{"compound": "GeSe", "system": "free-standing 2D crystal, +3% biaxial strain in its plane", "method": "PBE", "softest optical mode frequency at q = 0 (negative if unstable) [cm⁻¹]": 67.65}
{"compound": "In4TeSeS2", "space_group": "P3m1", "method": "MACE-MPA-0+D3(BJ) (machine-learned potential)", "softest optical mode frequency at q = 0 (negative if unstable) [cm⁻¹]": 17.81}
{"compound": "MgZnBr4 (magnesium zinc bromide)", "space_group": "Cmmm", "method": "PBE", "softest optical mode frequency at q = 0 (negative if unstable) [cm⁻¹]": -51.01, "mean electronic dielectric constant ε∞": 4.065}
{"compound": "V2TaMoO8 (vanadium tantalum molybdenum oxide)", "space_group": "Cmmm", "method": "SevenNet-0 (machine-learned potential)", "softest optical mode frequency at q = 0 (negative if unstable) [cm⁻¹]": -434.3}